First-principles data

[r2SCAN+rVV10] (2×2)-O_fcc/Pt(111) at θ_O = 0.25, C atom (in C5H4N; bonded to N and C, and to O of the surface) of reacted pyridine (split into C5H4N (on O and Pt) and H (on Pt)), coverage 0.94 per nm² (remark: other products may be lower): r(C-N) = 1.36 Å, interatomic distance between bonded C atoms = 1.42 Å, bond length between adsorbate C and surface O = 1.29 Å, height above the topmost non-hydrogen atom of the adsorbate-free surface = 1.6 Å
[PBEsol at r2SCAN's lattice] c-boron nitride, carbon-vacancy pair (CB–VB), charge 0, Cs symmetry: shortest C–N bond length at the defect = 1.409 Å